Task: estimate the DFT (r2SCAN) result for a mercury-for-boron substitution (Hg_B) in BaSb2B2O7 (#155) (1 in 6).
Answer: average nearest-neighbor distance at the 4-coordinate dopant site 2.285 Å and per-atom volume change ΔV/V0 4.690 %

Q: What does DFT (r2SCAN) give for a silicon-for-tin substitution (Si_Sn) in ZnSnSb2 (#122) (1 in 8)?
A: The average nearest-neighbor distance at the 4-coordinate dopant site is 2.629 Å and the per-atom volume change ΔV/V0 is -1.681 %.

Q: What does DFT (r2SCAN) give for a cadmium-for-gold substitution (Cd_Au) (4-fold site) in Ca2PdAu3Ga4 (#21) (1 in 9) (remark: doubtful: two programs disagree under PBEsol)?
A: The average nearest-neighbor distance at the 4-coordinate dopant site is 2.643 Å.

Task: estimate the hybrid DFT (HSE06) result for a lutetium-for-vanadium substitution (Lu_V) in monoclinic LaVO4 (1 in 4).
Answer: average nearest-neighbor distance at the 4-coordinate dopant site 2.165 Å and per-atom volume change ΔV/V0 6.692 %

Q: What does hybrid DFT (HSE06) give for a gold-for-molybdenum substitution (Au_Mo) in SrMoO4 (#15) (1 in 4) (remark: doubtful: two programs disagree under PBEsol)?
A: The average nearest-neighbor distance at the 4-coordinate dopant site is 1.917 Å and the per-atom volume change ΔV/V0 is 2.083 %.

Task: estimate the DFT (r2SCAN) result for Ga substituting for Zn in ZnAlPS (R3m) (1 in 16) (remark: doubtful: the k-mesh, or the interpolation on it, may be too coarse).
Answer: average nearest-neighbor distance at the 4-coordinate dopant site 2.356 Å

Q: What does DFT (PBEsol) give for an arsenic-for-cadmium substitution (As_Cd) in cinnabar CdTe (1 in 12)?
A: The average nearest-neighbor distance at the 4-coordinate dopant site is 2.819 Å and the per-atom volume change ΔV/V0 is -10.18 %.

Task: estimate the DFT (r2SCAN) result for a titanium-for-cadmium substitution (Ti_Cd) in wurtzite CdS (#186) (5.56% Ti) (remark: doubtful: the k-mesh, or the interpolation on it, may be too coarse).
Answer: average nearest-neighbor distance at the 4-coordinate dopant site 2.451 Å